When isopropanol adsorbed on amorphous SiO₂ with 4.1 OH/nm² (cell footprint 1.45 nm²) is calculated with transition-state theory on ωB97M-V//r2SCAN+rVV10 (remark: not checked against measurements; one patch of a glass that a learned potential made; the slab has a lower form), the Arrhenius parameter Ea of molecular desorption at 250 °C is 0.96 eV, the log10 k_des (k_des in s⁻¹) for desorption of the intact molecule at 150 °C is 5.8, the log10 k_des (k_des in s⁻¹) for desorption of the intact molecule at 250 °C is 8.0, the log10 k_des (k_des in s⁻¹) for desorption of the intact molecule at 350 °C is 9.5 and the log10 k_des (k_des in s⁻¹) for desorption of the intact molecule at 450 °C is 10.5. We ran transition-state theory on r2SCAN+rVV10 on MoCl5 adsorbed on a full inhibitor layer of benzaldehyde (bound by benzaldehyde → C7H5O* + ½ H2; 2.0 per nm²) on W (110), bare (cell footprint 1.48 nm²) (remark: not checked against measurements; with estimated vibrations) and found that its Arrhenius parameter Ea of molecular desorption at 400 °C is 2.31 eV, its base-10 logarithm of the Arrhenius A factor for non-dissociative desorption in s⁻¹ at 400 °C is 18.7, its log10 k_des (k_des in s⁻¹) for desorption of the intact molecule at 250 °C is -3.6, its log10 k_des (k_des in s⁻¹) for desorption of the intact molecule at 400 °C is 1.4 and its log10 k_des (k_des in s⁻¹) for desorption of the intact molecule at 550 °C is 4.5. We ran transition-state theory on r2SCAN+rVV10 on (benzene)(1,3-cyclohexadiene)ruthenium adsorbed on a full inhibitor layer of acetylacetone (enol) (bound by Hacac → C5H7O2* + ½ H2; 2.5 per nm²) on Ru (0001), bare (cell footprint 1.57 nm²) (remark: not checked against measurements; with estimated vibrations) and found that its Arrhenius parameter Ea of molecular desorption at 250 °C is 0.77 eV, its base-10 logarithm of the Arrhenius A factor for non-dissociative desorption in s⁻¹ at 250 °C is 17.9, its log10 k_des (k_des in s⁻¹) for desorption of the intact molecule at 150 °C is 8.7, its log10 k_des (k_des in s⁻¹) for desorption of the intact molecule at 250 °C is 10.5 and its log10 k_des (k_des in s⁻¹) for desorption of the intact molecule at 350 °C is 11.7. We ran transition-state theory on HSE06-D3(BJ)//r2SCAN+rVV10 on WCl5 adsorbed on a full inhibitor layer of acetic acid (bound by AcOH + OH* → C2H3O2* + H2O; 5.4 per nm²) on amorphous Al2O3 with 7.2 OH per nm² (1.11 nm² cell) (remark: not checked against measurements; one patch of a glass that a learned potential made; the reference layer relaxed to a lower form; the slab has a lower form; with estimated vibrations) and found that its Arrhenius parameter Ea of molecular desorption at 400 °C is 1.26 eV, its log10 k_des (k_des in s⁻¹) for desorption of the intact molecule at 250 °C is 5.9, its log10 k_des (k_des in s⁻¹) for desorption of the intact molecule at 400 °C is 8.7 and its log10 k_des (k_des in s⁻¹) for desorption of the intact molecule at 550 °C is 10.4. When MoO2Cl2 adsorbed on a full inhibitor layer of pinacolborane (bound by HBpin + H* → BC6H12O2* + H2; 1.7 per nm²) on a-Si₃N₄ with 4.3 NH₂/nm² and 4.3 NH/nm² (cell footprint 1.16 nm²) is calculated with transition-state theory on HSE06-D3(BJ)//r2SCAN+rVV10 (remark: not checked against measurements; one patch of a glass that a learned potential made; the slab has a lower form; with estimated vibrations), the Arrhenius parameter Ea of molecular desorption at 400 °C is 1.06 eV, the log10 k_des (k_des in s⁻¹) for desorption of the intact molecule at 250 °C is 8.1, the log10 k_des (k_des in s⁻¹) for desorption of the intact molecule at 400 °C is 10.4 and the log10 k_des (k_des in s⁻¹) for desorption of the intact molecule at 550 °C is 11.8.